(Sc, F) co-substituted perovskite BaTiO3 (1 Sc on Ti sites and 1 F on O sites per 8 formula units), most favorable arrangement found, cell and ions relaxed, space group Cm (No. 8), referred to pseudo-cubic axes a ≤ b ≤ c
functional: r²SCAN+rVV10
remark: not checked against measurements; the cell is polar, so this may be a frozen ferroelectric's response; includes local shifts around the defects
ionic polarization from formal charges: 21.3 μC/cm²

8-formula-unit CaTiO3 perovskite supercell with 1 C substituted for Ti, σ = 0, SG P1, apc ≤ bpc ≤ cpc
functional: r²SCAN+rVV10
remark: not checked against measurements; the cell is polar, so this may be a frozen ferroelectric's response; includes local shifts around the defects
ionic polarization from formal charges: 27.5 μC/cm²

rock-salt MgO with 4 Be for Mg in 16 formula units, one quasi-random cell, (111) film clamped to the lattice of VN, space group P1, pseudocubic axes a ≤ b ≤ c
functional: r²SCAN+rVV10
remark: not checked against measurements; for one orientation of the dopants; the film keeps a shear from its dopants' order; includes local shifts around the defects
ionic polarization from formal charges: 37.8 μC/cm²

rutile TiO2 codoped with 2 Sc_Ti and 1 Mo_Ti per 16 f.u., lowest-energy configuration found, zero stress, Fmm2, ideal rutile axes a ≤ b
functional: LDA
remark: not checked against measurements; the rutile cell can't hold a distortion that may lower it; functionals give different space groups; the cell is polar, so this may be a frozen ferroelectric's response; undoped rutile TiO2 comes out much too soft; includes local shifts around the defects
ionic polarization from formal charges: 1.3 μC/cm²